Computed values

| crystal | case | functional | sum of net atomic Bader charges over the adsorbate [e] | Δφ on adsorption [eV] | highest harmonic vibrational frequency of the adsorbate [cm⁻¹] |
|---|---|---|---|---|---|
| BH2 on F-precovered Ru(0001) (11.8 F/nm²) | 1.02 nm² surface supercell | rev-vdW-DF2 | 0.10 | 0.17 | 2580 |